First-principles data

| Formula | Symmetry | Case | Theory | Remark | Result | experimental value |
|---|---|---|---|---|---|---|
| Au2Cu | P-3m1 | - | r2SCAN+D4 | - | density of states within about 0.2 eV of the Fermi level 0.272 states/eV per atom; mean Fermi velocity 12.04 10⁵ m/s | - |
| BaB2S4 | No. 9 | - | PBEsol | - | shortest distance from Ba to its first shell of neighbours 3.181 Å; longest distance from Ba to its first shell of neighbours 3.401 Å | - |
| SrMgS2 (strontium magnesium sulfide) | No. 166 | - | PBE | - | formation energy -1.7 eV per atom | - |
| Ti3PtGe4 | Pm | - | PBE | - | calculated band gap 0.0 eV | - |
| GeHf5N8 | No. 82 | (001)-plane biaxial strain: +1% | PBE | - | lattice constant a 7.565 Å; lattice constant c 6.624 Å; density 9.437 g/cm³; mean distance to the nearest neighbour 1.984 Å; shortest distance from N to its first shell of neighbours 1.915 Å; longest distance from N to its first shell of neighbours 2.260 Å | - |
| HgCdSeTe | No. 25 | (010)-plane biaxial strain: -4.5% | r²SCAN | - | longest distance from Cd to its first shell of neighbours 2.778 Å; strain normal to the (010) plane 4.597 % | - |
| WRuO4 (tungsten ruthenium oxide) | No. 65 | (100)-plane biaxial strain: -0.75% | PBE | - | density of states within about 0.2 eV of the Fermi level 0.485 states/eV per atom; energy relative to the unstrained cell 2.540 meV/atom; mean in-plane stress, positive in tension -4.489 GPa | - |
| yttrium nickel borocarbide | No. 139 | - | PBEsol | - | calculated band gap 0.0 eV | band gap = 0 eV (a metal, no gap) |
| PbGeSi14 | No. 115 | - | PET-OMat-S (machine-learned potential) | - | volume 22 Å³ per atom | - |
| PbMnCl2I2 | - | sheet | PBEsol | - | magnetic moment 0.8 μB per atom | - |
| intermetallic Fe2Co2Ni | No. 107 | - | vdW-DF-cx | doubtful: it includes the strain energy of another functional's geometry | formation energy 0.1 eV per atom | - |
| Ni2Ge | Pnma | -1.5% biaxial strain in the (010) plane | PBE | - | volume 12 Å³ per atom | - |